Computed values

According to optB88-vdW//rev-vdW-DF2, SiH₃CH₃(ads) → SiH₂CH₃(ads) + H(ads) on MoSi₂(112) (tetragonal, Si termination, O precoverage 12.1 nm⁻²) (1.24 nm² surface supercell) (remark: the same calculation in rev-vdW-DF2 missed its lab check on clean surfaces' barriers; the surface itself rearranges; the layer has a lower arrangement that the search missed; may include a further rebuilding of the surface) has a reaction barrier measured from the adsorbed reactant of 1.40 eV and a reverse activation energy relative to the separately adsorbed products of 1.27 eV. According to r2SCAN+rVV10//rev-vdW-DF2, the reaction Sc(Me-amd)Cp2* → Sc(cyclo[CCHCHCHCH])(Me-amd)(Cp)* + H* on Al/Sc-terminated Al3Sc(111) precovered with 6.9 H per nm² (2.03 nm² cell, Me-amd: N,N'-dimethylacetamidinate) (remark: the same calculation in rev-vdW-DF2 missed its lab check on clean surfaces' barriers; the surface itself rearranges; the search may have missed a lower arrangement of the layer) has a reaction barrier measured from the adsorbed reactant of 1.36 eV and a transition-state energy relative to the gas-phase reactant of 0.43 eV. According to r2SCAN+rVV10//rev-vdW-DF2, the reaction Ir(hfac)(CO)₂* → Ir(CF₃C(O)CC(CF₃)O)(CO)₂* + H* on Ir(111) precovered with 7.4 Si per nm² (1.61 nm² cell, hfac: hexafluoroacetylacetonate) (remark: the same calculation in rev-vdW-DF2 missed its lab check on clean surfaces' barriers; the surface itself rearranges) has a reaction barrier measured from the adsorbed reactant of 2.12 eV, a transition-state energy relative to the gas-phase reactant of -2.26 eV and a ΔEa,app (covered − clean), with gas-phase reference states of 0.31 eV. According to RPBE//rev-vdW-DF2, the reaction Rh(EtCp)(cod)* → Rh(cyclo[C(CHCH3)CHCHCHCH])(cod)* + H* on Rh(111) precovered with 10.2 H per nm² (1.57 nm² cell, cod: 1,5-cyclooctadiene) (remark: the reactant is unbound in this method, so this means little) has a reaction barrier measured from the adsorbed reactant of 0.86 eV. At the r2SCAN+rVV10//rev-vdW-DF2 level, transfer of a (CH₃)₃CN ligand from adsorbed Mo((CH₃)₃CN)2(N(CH₃)₂)2 to the Mo(321) surface, giving Mo((CH₃)₃CN)(N(CH₃)₂)2* + (CH₃)₃CN*, with 5.4 Al atoms per nm² already adsorbed (1.67 nm² surface supercell) (remark: the same calculation in rev-vdW-DF2 missed its lab check on clean surfaces' barriers) shows a reaction barrier measured from the adsorbed reactant of 0.30 eV and a transition-state energy relative to the gas-phase reactant of -3.11 eV. At the optB88-vdW//rev-vdW-DF2 level, CHOH* → HCO* + H* on Al/Cu-terminated η2-CuAl(001) (axes b < c < a) (remark: the same calculation in rev-vdW-DF2 missed its lab check) shows a reaction barrier measured from the adsorbed reactant of 0.63 eV. According to RPBE//rev-vdW-DF2, the reaction Ru(acac)3* → Ru(CH₃C(O)CHC(CH₂)O)(acac)2* + H* on Ru(0001) precovered with 23.9 B per nm² (1.59 nm² cell, acac: acetylacetonate) (remark: the surface itself rearranges; the layer rearranges into a lower form than its reference; the search may have missed a lower arrangement of the layer; the reactant is unbound in this method, so this means little) has a reaction barrier measured from the adsorbed reactant of 1.40 eV. According to RPBE//rev-vdW-DF2, the conversion of cyclo[C(CH₃)(SiH₂)CHCHCHCH]* to cyclo[C(CH₃)(SiH)CHCHCHCH]* plus H* on the (210)-oriented, Si-terminated HfSi slab (axes b < c < a) has a reaction barrier measured from the adsorbed reactant of 0.09 eV.